Computed values

[r2SCAN+rVV10] unsupported (100) nanosheet comprising 8 cationic layers of t-ZrO2 (P42/nmc), indexed on a 3.6 × 3.6 × 5.2 Å cell, 2×1 cell, bare (remark: not checked against measurements; the film left that phase as it relaxed, and what it became depends on the search): half the slab's total excess 2D stress along the 10.41 Å lattice vector (tensile positive) = -6.45 N/m, half the slab's total excess 2D stress perpendicular to the 10.41 Å lattice vector (tensile positive) = 8.86 N/m, magnitude of the excess shear stress per face along the 10.41 Å cell edge = 0.04 N/m